Calculated properties

formula & symmetry & method & DOS near E$_F$ (about ±0.2 eV) [states/eV per atom] \\
\hline
Au$_4$Hf & I4/mmm & rMS-RPBEl & 0.344 \\